rev-vdW-DF2 predicts that an antiparallel bilayer of HfS2 on GaS midway between AbbA BaC and AbbA CbA stacking (sites lettered from the bottom, anions in capitals, strained to a common lattice) (remark: not checked against measurements; sensitive to the choice of valence shells) has a relative energy ΔE referenced to AbbA BaC stacking of 5.75 meV per unit cell and a vertical separation between the closest atomic planes of neighboring layers of 3.156 Å. HSE06-D3(BJ) on r2SCAN+rVV10 geometries predicts that the SnS2 (top)/GaSe (bottom) bilayer with antiparallel orientation and AbbA AcB stacking (site order bottom to top, uppercase = anion, coherently strained layers) (remark: not checked against measurements; sensitive to the layer spacing, which this method didn't relax) has a relative energy ΔE referenced to AbbA BaC stacking of 108.89 meV per unit cell.